- freestanding 1T-PtSe₂ monolayer with one Y adatom: rev-vdW-DF2 (remark: depends on the cell's size; the same atoms are lower as another defect; not checked against measurements) binding energy of the free neutral atom to the sheet (positive if bound) 4.85 eV